vanadium on Zr's site in free-standing monolayer 1T-ZrSe2; dielectric-dependent range-separated hybrid r2SCAN (remark: depends on the cell's size; the defect holds the carrier little better than the perfect sheet does; such values missed their lab check); (+/0) CTL above the VBM -0.08 eV; (+/0) CTL below the CBM 1.90 eV; (+1/0) charge transition level relative to the vacuum level -6.58 eV
lone Mg atom on free-standing graphene with a N–O alternately co-doped double vacancy (4 rim atoms substituted); HSE06+rVV10 on r2SCAN+rVV10 geometries (remark: the same calculation in r2SCAN+rVV10 missed its lab check); E_ads at the most favorable site, referenced to the isolated atom, positive for binding 3.32 eV; energy at the most stable site relative to an adatom on the pristine sheet -3.15 eV
wurtzite GaN [P63mc], Fe-vacancy pair (FeGa–VN), charge +3, spin 5/2, about C3v symmetry, nucleus: Ga with 4 N at 1.91 to 2.00 Å and 1 Fe at 2.71 Å, 2.71 Å from the atom with the most spin, mean of 3 alike; r2SCAN on HSE06 geometries; site spin magnetisation (Voronoi-cell integration) 0.004 electrons
clean CoSi2(111) with the surface stacking sequence Si/Co/Si, S atom (bonded to H and C, and to Co of the surface) of intact adsorbed MeSH, surface coverage 0.91 nm⁻²; r2SCAN on r2SCAN+rVV10 geometries; ground-state partial charge on S from Bader analysis 0.03 e; q_Bader(S) with the core hole (hole charge included) -0.14 e; extra electrons in the adsorbate's Bader volumes with the core hole relative to the ground state (overestimate of charge transfer) 0.66
gas-phase reaction Al(EtCp) → AlH + cyclo[C(CHCH3)CHCHCHCH]; ωB97M-V//PBE0-D3(BJ) (remark: not checked against measurements); reaction enthalpy at 298 K 294.9 kJ/mol
β-Ga2O3 [C2/m], Ga vacancy (VGa), charge +1, spin 1, on the Ga site with 4 O at a mean 1.84 Å, about C1 symmetry, nucleus: Ga with 6 O at 1.91 to 2.08 Å, 1.99 Å from the atom with the most spin; HSE06 (remark: a lower, rearranged state exists; the state is in doubt); ⁶⁹Ga quadrupolar coupling constant CQ 11.8 MHz; EFG asymmetry (Vxx − Vyy)/Vzz 0.04; site spin magnetisation (Voronoi-cell integration) -0.007 electrons; spin-up minus spin-down s occupation in the atom's PAW sphere -0.005 electrons; Np↑ − Np↓ in the atom's PAW sphere -0.007 electrons; d contribution to the site's PAW-sphere spin magnetisation 0.001 electrons
a-SiO2 functionalized with OH at 4.1 groups/nm², C atom (in C3H7Cl2Si; bonded to 2 H and 2 C) of the adsorbed product of the step O-H* + Si(nPr)Cl3 → O-Si(nPr)Cl2* + HCl, surface coverage 0.69 nm⁻²; r2SCAN ΔSCF on r2SCAN+rVV10 geometries (remark: not checked against measurements; one small patch, and a learned potential made the glass; the surface is metastable, as it has a lower form; the product may have lower forms); core-level C 1s binding-energy shift (relative to C bonded to 2 H and 2 C in gaseous Si(nPr)Cl3) -0.53 eV; initial-state part of the C 1s shift (relative to C bonded to 2 H and 2 C in gaseous Si(nPr)Cl3) 0.04 eV; final-state (screening) part of the C 1s shift (relative to C bonded to 2 H and 2 C in gaseous Si(nPr)Cl3) -0.57 eV
the (11-23)[1-100] symmetric tilt grain boundary in hcp Re; r2SCAN; largest interstitial void radius, measured to the nearest nucleus 2.07 angstrom
amorphous phase of In-Ga-Zn-O with 1:3:2 cation stoichiometry, O atom (bonded to 2 Ga and 2 Zn at 1.91 to 2.01 Å), sample 3, generated by quenching, no defect introduced; r2SCAN with semicore states (remark: such values missed their lab check; a learned potential made the glass); oxygen-17 quadrupolar coupling C_Q -2.42 MHz
bare α-Al2O3(0001), ordered monolayer of the alcohol C8H18O (R-OH → RO* + H*, R = octyl, H* on a surface anion), 3.41 molecules per nm², 2 per cell; BEEF-vdW on rev-vdW-DF2 geometries (remark: this kind of calculation missed its lab check; such changes were mostly too negative; protons moved, so the layer isn't quite the equation's product; a surface atom has sunk, which raises the work function, and another form may be as low); vacuum level shift ΔE_vac on coating, excluding band bending -0.37 eV
ZnO(10-10) [P63mc], WZ phase, relaxed (1×1) slab of thickness 19.6 Å, interlayer distance at the cut 1.87 Å, both surfaces Zn–O terminated; r2SCAN (remark: may be a surface state); ionization potential (IP) of the highest occupied state 5.89 eV
amorphous HfO2 with 6.7 OH per nm², reaction O-H* + Hf(OtBu)4 → O-Hf(OtBu)3* + tBuOH (Hf(OtBu)4 = tetrakis(tert-butoxo)hafnium) at a full inhibitor layer of aniline (bound by aniline + OH* → C6H6N* + H2O; 4.2 per nm²), 1.19 nm² cell; rev-vdW-DF2//r2SCAN+rVV10 (remark: not checked against measurements; a surface atom is drawn up, over an unknown barrier; an unconfirmed saddle; one patch of a glass that a learned potential made); ΔE‡ relative to the separated reactants 1.57 eV; change in transition-state energy due to the inhibitor (inhibited − uninhibited, most favorable site on each) 3.08 eV
H at an interstitial site in amorphous In-Ga oxide (In:Ga = 2:1 at. ratio), sample of 32 electron-trapping sites, Fermi energy at the conduction band edge; HSE06 (remark: a learned potential made the glass); sites stable in the +1 charge state, as a share of all sites 100 %
lutetium- and tantalum-doped TiO2 anatase (1 Lu and 1 Ta in place of titanium in 8 formula units), energetically preferred among sampled configurations, mechanically free; HSE06 on r2SCAN+rVV10 geometries (remark: the same calculation in r2SCAN+rVV10 missed its lab check; these methods wrongly put other TiO2 phases below rutile); energy relative to rutile -84.1 meV per formula unit
an adlayer of atomic H on Al-terminated Al3Ta(110), 1.4 nm² cell; rev-vdW-DF2 (remark: not checked against measurements; lies above a mixture of thinner and denser layers in rev-vdW-DF2); mean formation energy per adsorbate at 4.3 per nm², against H2(g) -0.11 eV
orthorhombic Hf0.5Zr0.5O2(100) on amorphous SiO2, O atom (bonded to 2 Zr at 2.04 to 2.17 Å and 1 Hf at 2.15 Å; 2.4 Å from the defect's centre; 1.9 Å into the orthorhombic Hf0.5Zr0.5O2 from the interface) at interstitial H (charge -1; 0.4 Å into the amorphous SiO2 from the interface) in a stack; r2SCAN ΔSCF on HSE06 geometries (remark: atoms' shifts narrowly missed their lab check; one small model of the interface; the alloy is an ordered stand-in); O 1s core-level shift relative to the same atom in the defect-free structure -0.30 eV